Computed values

| crystal | space group | system | method | remark | result |
|---|---|---|---|---|---|
| gas-phase dissociative electron attachment e⁻ + MoCp2F → MoCpF + Cp⁻ | - | - | r2SCAN-D4//ωB97X-D3(BJ) | not checked against measurements | 0 K thermochemical limit for the reaction 1.58 eV |
| CoSi2 | Fm-3m | Ge-for-Co substitution | optB86b-vdW on r2SCAN geometries | not checked against measurements | solution energy of Ge relative to bulk Ge and bulk Co 2.42 eV |
| amorphous In-Ga-Zn oxide (In:Ga:Zn = 2:2:1) | - | In atom (bonded to 6 O; to 5 O without the defect; 2.41 Å from the defect) at interstitial H (charge +1; as a hydroxyl; nearest metals In at 2.4 Å, In at 2.6 Å, Ga at 2.7 Å, In at 3.1 Å and In at 3.3 Å) | r2SCAN | such values missed their lab check, which had only other elements; a learned potential made the glass; includes a lasting rearrangement of the glass | ¹¹⁵In C_Q -123 MHz; EFG tensor asymmetry 0.82 |
| supported Fe_6 cluster on bare m-HfO2(-111) | - | lowest heaped or upright form | r2SCAN+rVV10 | - | shortest intracluster Fe–Fe distance 2.30 Å; distance to the nearest surface O atom 1.91 Å; Q_Bader of the cluster 0.82 e; cluster net spin magnetic moment from Hirshfeld analysis 18.3 μ_B; cluster–support adhesion energy, E_adh (gas-phase cluster fixed in the adsorbed geometry as reference, positive for binding) 7.38 eV |
| aqueous-phase scission of the Si-C linkage by HF2⁻ in the Si(OH)2F-CH3 cluster representing an organosilicate low-κ dielectric | - | 3 further explicit waters, etchant at 1 mol/L, direct path with no adduct | ωB97M-V/SMD//B3LYP-D4 | this method missed its lab check | electronic energy of the reactant complex relative to the isolated reactants -54.0 kJ mol⁻¹; electronic energy of the transition state relative to the separated reactants (Si-F forms, Si-C breaks and H transfer) 79.8 kJ/mol; electronic energy of the post-reactive complex measured from the reactants at infinite separation -165.2 kJ mol⁻¹ |
| Ru (0001), bare | - | reaction AlMe3 → C3H8Al* + H* (by C-H scission; AlMe3 = trimethylaluminium) at a full inhibitor layer of aniline (bound by aniline → C6H6N* + ½ H2; 1.9 per nm²), 1.57 nm² cell | rev-vdW-DF2//r2SCAN+rVV10 | not checked against measurements; other bonds change too | ΔE_rxn (separated reactants → adsorbed products) -1.59 eV |
| polar orthorhombic (Pca21) Hf0.5Zr0.5O2 with N on 6.25% of the anion sites and compensating vacancies on 3.12% of the O sites | - | stress-free, one quasi-random Hf16Zr16O58N4 cell, uniform polarization reversal through the tetragonal structure | r2SCAN+rVV10 | not checked against measurements; the reversed state isn't stable | barrier to reach the tetragonal phase 19.5 meV per formula unit |
| SiH3(NiPr2)/Ge(100)-p(2×2), clean surface with buckled dimers | - | coverage 0.78 per nm², intact | ωB97M-V//r2SCAN+rVV10 | the same calculation in r2SCAN+rVV10 missed its lab check | ΔE_ads (negative means binding) -1.03 eV |
| rutile GeO2 | - | Sb-for-Ge substitution, charge +1, no free-carrier scattering, 1e20 defects/cm³, averaged over directions | HSE06 (partly with r2SCAN force constants) + T-matrix and Boltzmann transport | the same calculation in r2SCAN missed its lab check on dopants that give free carriers; the defect's scattering is probably a little low | 200 K lattice thermal conductivity 81.0 W/(m K); 400 K lattice thermal conductivity 34.1 W/(m K); 600 K lattice thermal conductivity 21.8 W/(m K) |
| corundum-type Ga2O3 | - | interstitial Ni atom | HSE06 | this charge state isn't settled | shortest Ni–O bond length, q = +4 1.85 Å; shortest Ni–O bond length, q = +3 1.86 Å; shortest Ni–O bond length, q = +2 2.01 Å; shortest Ni–O bond length, q = +1 2.03 Å |
| gas-phase reaction Hf(NMe2)3(OiPr) → HfH(NMe2)3 + Me2CO | - | - | r2SCAN-D4//PBE0-D3(BJ) | not checked against measurements | reaction enthalpy at 298 K 216.8 kJ mol⁻¹ |
| anatase phase of TiO2 | - | (112) film at +1% biaxial strain, space group C2/c, the ideal anatase cell's axes a ≤ b | LDA | not checked against measurements | lattice parameter a 3.747 Å; b 3.747 Å; cell parameter along the c axis 9.516 Å; V/Z 33.39 Å3; maximum deviation of the cell angles from 90° 1.0 degrees |
| single substitutional C impurity in the surface plane of W(100) | - | C relaxes off the site | RPBE on rescaled rev-vdW-DF2 geometries | the same calculation in rev-vdW-DF2 missed its lab check on pure metals; metastable, as the impurity lies lower away from the site | E_sub (C from CH4(g) − 2 H2(g), W to W(s)) 1.19 eV; ΔE_seg (this site minus the equivalent site at 4.6 Å depth) -3.20 eV |
| initially clean asymmetric-dimer Si(100)-p(2×2) with HCl added to a coverage of 0.8 × 10¹⁴ cm⁻² | - | recoil ejection of SiCl from the surface, kick along the outward normal to the group SiCl as a whole, which has 3 Si-Si bonds to the surface and whose Si lies 1.94 Å below the highest atom, 1.18 nm² cell at 0 K, one trajectory after a recoil of 9.184 eV | r2SCAN molecular dynamics | - | spin magnetic moment within the atom-centered spheres of the SiCl at 126.62 fs into the trajectory 0.20 μ_B; spin magnetic moment within the atom-centered spheres of the SiCl at 170.62 fs into the trajectory 0.26 μ_B; spin magnetic moment within the atom-centered spheres of the SiCl at 234.42 fs into the trajectory 0.29 μ_B |
| the sublimation Al2(C5H9O2)2(Et)4(s) → Al2(C5H9O2)2(Et)4(g) (C5H9O2 has SMILES [O-]CC1CCCO1) | - | molecular crystal, space group P21/c, 4 formula units per primitive cell | rev-vdW-DF2 | this method missed its lab check on differences between like compounds; this functional's sublimation energies depend on the pseudopotentials | electronic energy change on sublimation (no vibrational terms) 152.4 kJ mol⁻¹; Δ_subH at 298 K (approximated by static Δ_subE − 2RT) 147.5 kJ mol⁻¹; E(unrelaxed isolated molecule) − E(crystal per molecule) 164.6 kJ mol⁻¹; energy change on relaxing an isolated molecule from its crystal geometry -12.1 kJ mol⁻¹ |
| the gas-phase dissociation CH2CHO → HCO + CH2 | - | parent molecule: vinoxy radical | PBE0-D3(BJ)//ωB97X-D3(BJ) | not checked against measurements | BDE(0 K) 4.30 eV |